DFT results

* Na₂CdSe₂ (010) surface (Ibam): r2SCAN+rVV10 γ_surf 0.36 J/m^2